Formula  Symmetry  System  Functional  Average volume per atom [Å3/atom]
PdNb2Te6  C2/m  -1.5% uniaxial strain along [010]  rVV10  28.0